DFT results

Compound, Case, Functional, Remark, Average bond length around Sb [Å], min. NN distance of Sb [Å], Maximum nearest-neighbor (NN) distance d_max of Sb [Å], Distance of Sb from the ideal lattice position [Å], Average nearest-neighbor distance of the replaced atom in the undoped crystal [Å]
MgZnO2 (Pmc21) with Sb on 3.12% of the Mg sites (6.6×10²⁰ cm⁻³), "ordered alloy, periodic array of neutral dopants, at the undoped r2SCAN lattice, site symmetry m", DFT (r2SCAN), not checked against measurements, 2.170, 2.033, 2.581, 0.20, 1.964